Computed values

According to HSE06 ΔSCF on r2SCAN+rVV10 geometries, a surface Hf atom (bonded to 5 O, and to 2 F of the adsorbate; 0.4 Å below the adsorbate-free surface's top heavy atom) beside reacted XeF2 (split into Xe (on Hf) and 2 × F (on Hf)) on bare monoclinic HfO2(-111) (coverage 0.76 per nm²) (remark: its lab check passed, but had no case like this; other products may be lower; less sure for a transition metal in a compound) has an E_B(Hf 4f7/2) − E_B(substrate Hf 4f7/2) of 0.08 eV.